Computed values

Task: estimate the HSE06 (partly with r2SCAN force constants) + T-matrix and Boltzmann transport result for a substitutional K impurity at the Zn site in ZnO (-1 charge state, 1 × 10²⁰ defects per cm³, excluding scattering by free carriers, isotropic average) (remark: the same calculation in r2SCAN missed its lab check on dopants that give free carriers; the defect's scattering is probably a little low).
Answer: κ_ph at T = 200 K 51.0 W/(m K), κ_ph at T = 400 K 26.1 W/(m K) and κ_ph at T = 600 K 17.3 W/(m K)